| Crystal | Space group | Case | Functional | Remark | Net spin moment of the cell [μB] | Largest spin moment on one atom [μB] |
|---|---|---|---|---|---|---|
| ordered Ge₀.₂₅Si₀.₇₅ | Pmm2 | neutral vacancy on the Si sublattice (V_Si) (next to 2 Ge and 2 Si), 32 atoms per supercell | SCAN+rVV10 | doubtful: the moment doesn't fit the electron count, so bands are partly filled on this k-mesh | 0.813 | 0.183 |
| SiO2 | Cmc21 | H substituting for O (site 2 of 5), 1 in 16 | vdW-DF-C09 | - | 1 | 0.308 |
| As₂Cs₂Ge | Ibam | neutral vacancy on the Ge sublattice (V_Ge), 30 atoms per supercell | PBEsol | doubtful: the moment doesn't fit the electron count, so bands are partly filled on this k-mesh | 3.828 | 0.397 |
| Cl₆GeKV | P312 | neutral Cl interstitial (Clᵢ), 27 atoms per supercell | TASK | - | 5 | 1.938 |
| rhombohedral Ba₂BiO₆Ta | - | Cr incorporated on the Bi sublattice (Cr_Bi), 1-in-4 replacement | optB88-vdW | - | 3 | 2.796 |
| ordered Mg₀.₅Cd₀.₅Te | R3m | Ag incorporated on the Mg sublattice (Ag_Mg) (site 1 of 2), 1-in-8 replacement | HSE06 | doubtful | 0.000 | 0.000 |
| AuClI₂Rb₄ | P2/m | neutral vacancy on the I sublattice (V_I) (site 2 of 2), 32 atoms per supercell | PBEsol | - | 0.995 | 0.025 |
| karrooite (MgO₅Ti₂) | - | Ag incorporated on the Ti sublattice (Ag_Ti), 1-in-12 replacement | PBEsol | - | 1 | 0.303 |
| AlCoMn₂ | F4̄3m | Sn incorporated on the Co sublattice (Sn_Co), 1-in-8 replacement | HSE06 | doubtful: the run may have ended in a false, metastable or unconverged electronic or spin state | 69 | 3.958 |
| Cl₂IK | R3̄m | neutral I interstitial (Iᵢ), 28 atoms per supercell | TASK | - | 1 | 0.422 |
| ilmenite-type O₃SiZn | R3̄ | Ni incorporated on the Zn sublattice (Ni_Zn), 1-in-8 replacement | r2SCAN+rVV10 | - | 2 | 1.683 |
| CMgN₂ | R3̄m | Mn incorporated on the Mg sublattice (Mn_Mg), 1-in-8 replacement | r2SCAN+rVV10 | - | 5 | 4.345 |
| LaO₆SbSr₂ | P2₁/c | neutral vacancy on the Sb sublattice (V_Sb), 40 atoms per supercell | optB88-vdW | doubtful: the moment doesn't fit the electron count, so bands are partly filled on this k-mesh | 3.608 | 0.641 |
| La3NbO7 | C2221 | W substituting for Nb, 1 in 4 | r2SCAN+D3(BJ) | - | 1 | 0.469 |
| wurtzite MgTe | - | Mo incorporated on the Mg sublattice (Mo_Mg), 1-in-24 replacement | r2SCAN+rVV10 | - | 4 | 3.029 |
| GaSe | P-6m2 | Ir substituting for Ga (site 1 of 2), 1 in 16 | MGGAC | doubtful | 0.251 | 0.162 |
| clinopyroxene CaZnGe2O6 | C2/c | Ga substituting for Ge, 1 in 8 | PBEsol | - | 1 | 0.197 |
| Mg4Zn3O7 | Imm2 | N substituting for O (site 4 of 7), 7.14% N | LDA | - | 1 | 0.422 |
| CsReF6 | R-3 | Br substituting for F, 1 in 18 | PBEsol | - | 6 | 1.062 |
| InNbO4 | P2/c | Ir substituting for Nb, 1 in 4 | mTASK | - | 2 | 1.212 |
| scheelite-type GeHfO₄ | - | Ru incorporated on the Hf sublattice (Ru_Hf), x_Ru = 25% | HLE16 | - | 2.001 | 1.750 |
| α-AgGaO₂ | - | Au incorporated on the Ga sublattice (Au_Ga), 1-in-7 replacement | MS1 | - | 2 | 0.812 |
| Ga₇InSe₇Te | P3m1 | neutral vacancy on the Ga sublattice (V_Ga) (site 2 of 7), 48 atoms per supercell | LDA | doubtful: the moment doesn't fit the electron count, so bands are partly filled on this k-mesh | 0.707 | 0.193 |
| Bi₂Ge₃O₉ | P6₃/m | Br incorporated on the O sublattice (Br_O) (next to 1 Ge), 1-in-18 replacement | r2SCAN+D3(BJ)-ATM | - | 1 | 0.148 |